CaY₂SbN in P4/mmm was studied in SG4, where its average DOS within approximately ±0.2 eV of the Fermi level equals 0.612 states/eV per atom.